Simulation summary

* aluminum antimonide (F-43m, cubic), negative Frank partial dislocation, Burgers vector b = 1/3⟨111⟩, dislocation line ∥ ⟨110⟩, stacking fault plane (111), most stable core found, periodic dipole array, core–core distance 18 Å: r2SCAN (remark: not checked against measurements) minimum Al-Sb bond length at the Al core 2.61 Å, longest Al–Sb bond length in the Al dislocation core 2.80 Å, shortest Al-Al bond length at the Al core 2.57 Å, length of the most extended aluminum–aluminum bond at the aluminum core 2.63 Å